Computed values

Crystal	Space group	System	Theory	Remark	Result
Cl dopant at the O site of amorphous In-Zn-O with cation ratio In:Zn = 1:5	-	O site initially coordinated by four Zn (1.94, 1.94, 2.03, 2.14 Å), Fermi level at the CBM, chemical potentials from ½Cl2 and ½O2	r2SCAN	a learned potential made the glass; not checked against measurements; one site in one model; includes a lasting rearrangement of the glass	defect formation energy E^f[X^q] for q = +1 0.35 eV
amorphous Ga-Zn-O with Ga:Zn = 1:5	-	Ga atom (with a share of the trapped electrons; neighbours O at 1.89, 1.91 and 1.92 Å; nearest metal Zn at 2.68 Å; 1.46 Å from the defect) at an O vacancy (charge 0; the missing O was bonded to 1 Ga and 2 Zn; nearest metals Ga at 1.5 Å, Zn at 1.5 Å, Zn at 1.8 Å, Ga at 3.1 Å and Zn at 3.2 Å)	HSE06 ΔSCF on r²SCAN geometries	not checked against measurements; a learned potential made the glass	core-electron binding energy shift ΔCEBE of Ga 2p from the Ga mean in the defect-free film -0.16 eV
BN	F-43m	Ta migration by the interstitial mechanism, path: the lowest for long-range travel, charge +2	r2SCAN	a rival form or path lies close; not checked against measurements	migration barrier at a hydrostatic volumetric strain of -1.5% 2.437 eV; migration barrier at a hydrostatic volumetric strain of +1.5% 2.302 eV; activation energy for migration in the most favorable orientation, (001) biaxial strain of -2% 3.144 eV; activation energy for migration in the most favorable orientation, (001) biaxial strain of +2% 2.452 eV; lowest migration barrier over all orientations with uniaxial stress along [110] giving -1% strain 2.513 eV; lowest migration barrier over all orientations with uniaxial stress along [110] giving +1% strain 2.341 eV
amorphous In-Ga-O with In:Ga = 2:1	-	In atom (bonded to 7 O; 3.94 Å from the defect) at an O vacancy (charge +2; the missing O was bonded to 4 In; nearest metals In at 2.3 Å, In at 2.3 Å, In at 2.5 Å, In at 2.7 Å and Ga at 3.8 Å)	r2SCAN	not checked against measurements; a learned potential made the glass; without the cell's charged background, about 0.2 eV higher per unit of positive charge; with the core hole its sign may differ	initial-state ΔBE(In 1s) vs. the In mean in the defect-free film 0.24 eV; initial-state In 1s core-level binding energy shift relative to the same atom in the defect-free structure 0.03 eV
Mg-doped antipolar orthorhombic Pbca ZrO2 with 6.25% Mg on the cation sites and 3.12% charge-compensating O vacancies on the O sites	-	in-plane lattice fixed to the polar phase's (111) plane at -2% biaxial strain, most stable orientation of this phase, one Zr30Mg2O62 special quasirandom structure	PBEsol	not checked against measurements	shortest cell edge in the pseudocubic setting 5.015 angstrom; intermediate edge length of the pseudocubic cell 5.076 angstrom; largest pseudocubic lattice parameter 5.181 angstrom
Si on C's site near the interface of SiO2 on 4H-SiC(1-100)	-	2.1 Å into the 4H-SiC from interface 2, at a site bonded to 4 Si	HSE06	one site in one model; its depth differs with its charge	net spin polarization N↑ − N↓ in charge state +2 0.00 μB; nearest-neighbour distance of the Si atom (Si–C), q = +2 1.899 angstrom; q_IAO(Si), charge state +2 0.39 e
splitting of Hf(NH2)(HF)F* into Hf(NH2)F* + HF* on the mixed hafnium/nitrogen-terminated HfN(100) surface	-	-	rev-vdW-DF2	freeing the products takes more than this barrier; a reactant or product has no intact minimum	Hf-F separation at the saddle point for the dissociating bond 3.51 angstrom; magnitude of the TS imaginary frequency with the slab atoms held fixed 38 cm-1; Bader charge on the adsorbate in the transition state (net) -0.31 e; ΔE_ZPE‡ for the forward reaction 0.00 eV
PH3 on the (0001) face of α-quartz SiO2 with 9.7 F per nm²	-	associative (non-dissociative) adsorption at 0.70 nm⁻²	RPBE-D3//r²SCAN+rVV10	not checked against measurements	adsorption energy (negative if bound) -0.15 eV
Ni2Si	Pnma	W migration by the vacancy mechanism, on Ni's site, paired with a vacancy of Ni, axes b < a < c	r2SCAN	not checked against measurements	solute–vacancy binding energy (positive = attractive) 0.19 eV
C-type yttrium oxide	-	calcium–silicon defect pair (CaY–SiY), lowest-energy structure taken separately for each charge	HSE06	not checked against measurements	relaxation volume ΔV_rel of the 0 charge state -9.6 Å^3; minimum dE_f/dε over defect orientations for biaxial tensile strain in the (001) plane, charge state 0 35 meV/%; maximum dE_f/dε over defect orientations for biaxial tensile strain in the (001) plane, charge state 0 126 meV/%; dE_f/dε for uniaxial stress ∥ [110] (ε > 0 in tension, q = 0, min. over orientations) -1 meV/%; maximum ∂E_form/∂ε over orientations, uniaxial tension along [110] with lateral relaxation, charge state 0 54 meV/%
thermal ALD of CuAl2 on Al-terminated θ-CuAl2(001) from Cu(hfac)2, then Al(CH3)2Cl, then H2	-	doses: 10 Pa for 2 s then 100 Pa for 10 s then 100 Pa for 10 s, with 5 s purges, hfac: hexafluoroacetylacetonate	a mean-field microkinetic model on r²SCAN+rVV10//rev-vdW-DF2 (worse than guessing on published processes)	this model missed its lab check; the precursor already loosens a ligand as it lands; the model has no sink for the precursor's carbon, so any that stays limits growth; saturation is unsure, as dense layers rebuild the surface; no growth of CuAl2, with solid C favoured; that may be false, as this functional puts deposition too far uphill	net growth per cycle of aluminum at a deposition temperature of 200 °C -0.0060 atoms/nm²; net growth per cycle of copper at a deposition temperature of 200 °C 0.049 atoms/nm²
a-In–Ga–Zn–O with cation ratio In:Ga:Zn = 10:1:1	-	O atom (bonded to 3 In and 1 Ga; 2.65 Å from the defect) at an O vacancy holding two H (charge +2; as one H on metal and a hydroxyl; the missing O was bonded to 3 In and 1 Ga; nearest metals Ga at 1.8 Å, In at 2.2 Å, In at 2.5 Å, In at 2.8 Å and In at 3.6 Å)	r2SCAN	not checked against measurements; a learned potential made the glass; includes a lasting rearrangement of the glass; without the cell's charged background, about 0.2 eV higher per unit of positive charge; with the core hole its sign may differ	initial-state ΔBE(O 1s) vs. the O mean in the defect-free film 0.50 eV; initial-state O 1s core-level binding energy shift relative to the same atom in the defect-free structure 0.32 eV
O vacancy in the near-interface region of amorphous Al2O3 on a single WSe2 layer	-	d = 4.9 Å from interface 2 into a-Al2O3, local coordination 3 × Al	HSE06+D3(BJ)	one site in one model	net spin polarization N↑ − N↓ in charge state +1 1 μB; shortest Al-Al distance across the vacancy in charge state +1 3.07 angstrom; largest atomic Hirshfeld spin population, on Al, charge state +1 0.40 μB
Ge(100)-(2×1), with one OH and one H on each dimer, and every OH on the same side of the row	-	reaction O-H* + ZrCp(NMe2)3 → O-Zr(C5H5)(NMe2)2* + HNMe2 (first ligand exchange), 1.28 nm² cell	r²SCAN+rVV10	-	ΔZPE_ads before reaction 0.03 eV; ΔE_ZPE of the overall reaction, from separated reactants to separated products 0.03 eV
AlH* dissociation to Al* and H* on the Ni(111) surface	-	-	harmonic transition-state theory on r²SCAN+rVV10//rev-vdW-DF2	the same calculation in rev-vdW-DF2 missed its lab check on barriers; the saddle is mainly another motion than the bond's breaking	log10 k_f(200 °C) in s⁻¹ 5.5; log10 k_f(300 °C) in s⁻¹ 6.8; log10 k_f(400 °C) in s⁻¹ 7.7; log₁₀(k_−1/s⁻¹), reverse step, per site with θ = 1 for each reacting adsorbate, T = 300 °C 6.5
non-crystalline In2O3	-	O atom (of a hydroxyl; neighbours In at 2.23 Å (which has 5 O), In at 2.27 Å (6 O), In at 2.42 Å (6 O); H at 0.993 Å; 0.99 Å from the defect) at interstitial H (charge -1; as a hydroxyl; nearest metals In at 2.6 Å, In at 2.7 Å, In at 2.7 Å, In at 2.8 Å and In at 2.9 Å)	HSE06 ΔSCF on r²SCAN geometries	a learned potential made the glass; it may ionize in a larger cell; metals trap two of the electrons, and in HSE06 such forms are almost never as stable as charge +1; includes a lasting rearrangement of the glass; without the cell's charged background, about 0.2 eV higher per unit of positive charge	core-electron binding energy shift ΔCEBE of O 1s from the O mean in the defect-free film 0.58 eV
P21/c HfO2 with 3.12% of the cations replaced by La and 3.12% by P	-	0 GPa, Hf30LaPO64 quasirandom supercell, single configuration	r2SCAN	not checked against measurements	⟨ε_∞⟩ 4.44
P diffusion along the coincidence interface of Ir(111) with O-terminated α-quartz SiO2(0001)	-	matched at 13:4 surface cells, rotated by 13.9°, SiO2 strained by -0.4% and -0.4%	r2SCAN	this method missed its lab check; an idealized interface	substitutional P energy relative to the most stable P site there 1.45 eV
Si-O bond hydrolysis of Si(OH)F2-OH with H3PO4 assistance in aqueous medium	-	associative pathway, 3 additional explicit waters, etchant concentration 1 mol/L	LC-ωPBE-D3(BJ)/SMD//B3LYP-D4	this method missed its lab check	ΔG‡(25 °C, largest rise from reactants or any earlier minimum) 40.9 kJ mol⁻¹; log10 of the pseudo-first-order Eyring rate constant per bond in s⁻¹ at 25 °C and 1 mol/L etchant 5.6
H3PO4-promoted aqueous hydrolysis of Si(OH)3-H at the Si-H bond	-	associative pathway, 3 additional explicit waters, etchant concentration 1 mol/L	ωB97M-V/SMD//B3LYP-D4	this method missed its lab check; in ωB97M-V/SMD it lies below a neighboring minimum, so is no barrier from that side	ΔG‡(TS1) vs. separated reactants (Si–O formation, 25 °C) 57.6 kJ mol⁻¹
niobium nitride	Fm-3m	relaxed [100] tensile loading at a fixed hydrostatic pressure of −2 GPa, stress and strain measured from equilibrium at that pressure	RPBE	in r2SCAN the structure is unstable, or nearly so, even before it's strained	true stress in tension at 1% strain 5.20 GPa; true stress in tension at 2.5% strain 11.4 GPa; true stress in tension at 5% strain 18.3 GPa; true stress in tension at 7.5% strain 21.9 GPa; true stress in tension at 10% strain 23.7 GPa; true stress in tension at 12.5% strain 23.9 GPa
amorphous Ga-Zn-O with Ga:Zn = 1:2	-	Zn atom (bonded to 4 O; 2.80 Å from the defect) at interstitial H (charge +1; as a hydroxyl; nearest metals Zn at 2.5 Å, Zn at 2.5 Å, Zn at 2.5 Å, Zn at 2.8 Å and Zn at 2.8 Å)	HSE06 on r²SCAN geometries	such values missed their lab check; a learned potential made the glass	C_Q(⁶⁷Zn) -16.7 MHz
diffusion of indium in bulk copper	-	-	RPBE	the same calculation in r2SCAN missed its lab check	activation energy of diffusion, E_a, with any defect formation energy included 1.46 eV
HZO	Pc	gallium–lanthanum defect pair (GaHf–LaHf), polar orthorhombic phase, Hf and Zr in alternate (001) planes, charge -2, atom: Ga with 5 O at 1.91 to 2.29 Å, part of the defect	PBEsol ΔSCF on r²SCAN geometries	such values missed their lab check, which had only other elements	Ga 2p binding energy minus that of gallium substituting for hafnium in charge state -1 -0.06 eV